{"formula": "reaction Si(CH3)(OC(CF3)(CHC(CF3)(O)))* → hfac* + SiCH3* on Cu(111)", "case": "hfac: hexafluoroacetylacetonate", "xc": "optB88-vdW//rev-vdW-DF2", "remark": "the same calculation in rev-vdW-DF2 missed its lab check; the top lies below the separated reactants or products", "activation barrier from the adsorbed reactant [eV]": 0.50}
{"formula": "the reaction Mo(N(CH3)2)2* → Mo(N(CH3)2)* + N(CH3)2* on Mo(110)", "xc": "r²SCAN+rVV10//rev-vdW-DF2", "remark": "the same calculation in rev-vdW-DF2 missed its lab check", "activation barrier from the adsorbed reactant [eV]": 1.00}
{"formula": "elementary step *CHNH → *CNH + *H on tetragonal-phase MoSi2(110) with mixed Mo/Si termination", "xc": "rev-vdW-DF2", "remark": "this method missed its lab check; a much lower path may exist", "activation barrier from the adsorbed reactant [eV]": 1.59}
{"formula": "reaction acac* → CH3C(CH)O* + CH3CO* on Ru(10-15)", "case": "acac: acetylacetonate", "xc": "rev-vdW-DF2", "remark": "this method missed its lab check", "activation barrier from the adsorbed reactant [eV]": 0.67}
{"formula": "the reaction CH3C(CH)OH* → CH2C(CH)OH* + H* on Rh(111)", "xc": "r²SCAN+rVV10//rev-vdW-DF2", "remark": "the same calculation in rev-vdW-DF2 missed its lab check; the slab's lower magnetic state isn't used", "activation barrier from the adsorbed reactant [eV]": 0.62}
{"formula": "reaction MoCp(NH)* → MoCpN* + H* on Mo/N-terminated β-Mo2N(001)", "xc": "RPBE//rev-vdW-DF2", "activation barrier from the adsorbed reactant [eV]": 1.26}
{"formula": "reaction Co(acac)2* → Co(acac)* + acac* on Al/Co-terminated CoAl(110) precovered with 5.0 CH3 per nm²", "case": "1.6 nm² cell, acac: acetylacetonate", "xc": "optB88-vdW//rev-vdW-DF2", "remark": "the same calculation in rev-vdW-DF2 missed its lab check on clean surfaces' barriers; the layer rearranges into a higher form than its reference, and a lower one may exist; getting through the layer probably has a higher barrier; only an estimate, as no saddle converged", "activation barrier from the adsorbed reactant [eV]": 0.25, "energy of the transition state relative to the gas-phase reactant [eV]": -1.10}
{"formula": "CH3CH* → CH3* + CH* on Co(0001)", "xc": "RPBE//rev-vdW-DF2", "activation barrier from the adsorbed reactant [eV]": 1.10}
{"formula": "elementary step CCCCC* → CCC* + C2* on IrAl(110) with mixed Al/Ir termination", "xc": "RPBE//rev-vdW-DF2", "activation barrier from the adsorbed reactant [eV]": 1.32}
{"formula": "splitting of chemisorbed AlClI2 into adsorbed AlI2 and a chlorine adatom on Al-terminated θ-CuAl2(001)", "xc": "optB88-vdW//rev-vdW-DF2", "remark": "the same calculation in rev-vdW-DF2 missed its lab check", "activation barrier from the adsorbed reactant [eV]": 0.34, "energy of the transition state relative to the gas-phase reactant [eV]": -1.87}
{"formula": "dissociation of adsorbed TiCl into adsorbed Ti and adsorbed Cl on N/Ti-terminated TiN(100)", "xc": "RPBE//rev-vdW-DF2", "activation barrier from the adsorbed reactant [eV]": 1.15}
{"formula": "HF* + * → F* + H* on Si-terminated TaSi2(10-12), with * a surface site", "xc": "rev-vdW-DF2", "remark": "this method missed its lab check", "activation barrier from the adsorbed reactant [eV]": 0.17, "energy of the transition state relative to the gas-phase reactant [eV]": -0.05}
{"formula": "the reaction Hf(N(CH3)2)4* → Hf(N(CH3)2)3* + N(CH3)2* on Hf/N-terminated HfN(100)", "xc": "RPBE//rev-vdW-DF2", "remark": "the program warned about an electronic state", "activation barrier from the adsorbed reactant [eV]": 0.60, "energy of the transition state relative to the gas-phase reactant [eV]": 0.48}
{"formula": "reaction TaCpN(CO)* → TaCpN* + CO* on N-terminated ε-TaN(10-11)", "xc": "rev-vdW-DF2", "remark": "this method missed its lab check", "activation barrier from the adsorbed reactant [eV]": 0.59}
{"formula": "the reaction Ir(hfac)(CO)2* → Ir(hfac)(CO)* + CO* on Ir(211)", "case": "hfac: hexafluoroacetylacetonate", "xc": "optB88-vdW//rev-vdW-DF2", "remark": "the same calculation in rev-vdW-DF2 missed its lab check", "activation barrier from the adsorbed reactant [eV]": 0.01, "energy of the transition state relative to the gas-phase reactant [eV]": -4.11}
{"formula": "decomposition of chemisorbed or physisorbed Al(CH3)ClI to surface-bound Al(CH3)Cl and I on Al/Sc-terminated Al3Sc(111)", "xc": "r²SCAN+rVV10//rev-vdW-DF2", "remark": "the same calculation in rev-vdW-DF2 missed its lab check", "activation barrier from the adsorbed reactant [eV]": 0.09, "energy of the transition state relative to the gas-phase reactant [eV]": -2.06}